| Formula | Case | Method | Remark | Standard Gibbs energy change at 25 °C [kJ/mol] |
|---|---|---|---|---|
| aqueous conversion of [CdCl(OH)(H2O)3] (distorted trigonal bipyramidal, singlet) to [CdCl(OH)(H2O)2] (tetrahedral, singlet) | balanced by liquid water | ωB97M-V/SMD//B3LYP-D4 with no outer waters | not checked against measurements | -2.5 |
| the aqueous conversion of [FeCl2(OH)(H2O)2] (distorted trigonal bipyramidal, sextet) to [FeCl2(OH)(H2O)] (tetrahedral, sextet) | balanced by liquid water | ωB97M-V/SMD//B3LYP-D4 with no outer waters | not checked against measurements | 1.9 |
| aqueous conversion of [Zr(HPO4)(OH)3(H2O)2]⁻ (octahedral, singlet, ligand bound by 1 phosphoryl O, protonated at phosphoryl O) to [Zr(H2PO4)(OH)4(H2O)]⁻ (octahedral, singlet, ligand bound by 1 phosphoryl O, protonated at phosphoryl O ×2) | balanced by liquid water; ligand, in any protonation state: phosphate | ωB97M-V/SMD//B3LYP-D4 with 12 explicit outer waters and a learned potential's vibrations | not checked against measurements; unsure by about 10 kJ/mol | 22.0 |
| the aqueous conversion of [Ti(C2O4)(OH)3(H2O)]⁻ (distorted octahedral, singlet, ligand bound by 2 carboxyl O) to [Ti(C2O4)(OH)3]⁻ (trigonal bipyramidal, singlet, ligand bound by 2 carboxyl O) | balanced by liquid water; ligand, in any protonation state: oxalate | ωB97M-V/SMD//B3LYP-D4 with no outer waters | not checked against measurements | 4.9 |
| aqueous conversion of [Cu(H2O)6]²⁺ (octahedral, doublet) to [Cu(H2O)5]²⁺ (square pyramidal, doublet) | balanced by liquid water | r2SCAN-D4/SMD//B3LYP-D4 with no outer waters | not checked against measurements | 5.8 |
| aqueous conversion of [Ni(C2H3O2)(OH)(H2O)4] (octahedral, triplet, ligand bound by 1 carboxyl O) to [Ni(C2H3O2)(OH)(H2O)3] (square pyramidal, triplet, ligand bound by 1 carboxyl O) | balanced by liquid water; ligand, in any protonation state: acetate | r2SCAN-D4/SMD//B3LYP-D4 with no outer waters | not checked against measurements | 12.9 |
| aqueous conversion of [CrO2Cl2(H2O)2] (distorted octahedral, singlet) to [CrO2Cl2] (tetrahedral, singlet) | balanced by liquid water | r2SCAN-D4/SMD//B3LYP-D4 with no outer waters | not checked against measurements | -21.0 |
| aqueous conversion of [InCl(H2O)5]²⁺ (octahedral, singlet) to [InCl(H2O)6]²⁺ (pentagonal bipyramidal, singlet) | balanced by liquid water | ωB97M-V/SMD//B3LYP-D4 with 12 explicit outer waters and a learned potential's vibrations | not checked against measurements; unsure by about 10 kJ/mol | 30.0 |
| the aqueous conversion of [Si(C4H4O6)(OH)3]⁻ (trigonal bipyramidal, singlet, ligand bound by 1 alcohol O and 1 carboxyl O, protonated at alcohol O and carboxyl O) to [Si(C4H3O6)(OH)2]⁻ (tetrahedral, singlet, ligand bound by 1 alcohol O and 1 carboxyl O, protonated at alcohol O) | balanced by liquid water; ligand, in any protonation state: L-tartrate | r2SCAN-D4/SMD//B3LYP-D4 with no outer waters | not checked against measurements | 18.5 |
| aqueous conversion of [Cu(HO2)(OH)(H2O)3] (square pyramidal, doublet, ligand bound by 1 O, protonated at O) to [Cu(HO2)(OH)(H2O)2] (square planar, doublet, ligand bound by 1 O, protonated at O) | balanced by liquid water; ligand, in any protonation state: peroxide | r2SCAN-D4/SMD//B3LYP-D4 with no outer waters | not checked against measurements | 2.5 |
| the aqueous conversion of [Cd(C2H4NO2)(H2O)4]⁺ (octahedral, singlet, ligand bound by 1 amine N and 1 carboxyl O) to [Cd(C2H4NO2)(H2O)3]⁺ (trigonal bipyramidal, singlet, ligand bound by 1 amine N and 1 carboxyl O) | balanced by liquid water; ligand, in any protonation state: glycinate | r2SCAN-D4/SMD//B3LYP-D4 with no outer waters | not checked against measurements | 9.2 |
| aqueous conversion of [Fe(C2H4NO2)(H2O)4]²⁺ (octahedral, sextet, ligand bound by 1 O on N and 1 carbonyl O, protonated at amide N) to [Fe(C2H5NO2)(OH)(H2O)4]²⁺ (octahedral, sextet, ligand bound by 1 carbonyl O, protonated at O on N and amide N) | balanced by liquid water; ligand, in any protonation state: acetohydroxamate | PBE0-D3(BJ)/SMD//B3LYP-D4 with no outer waters | not checked against measurements | 40.7 |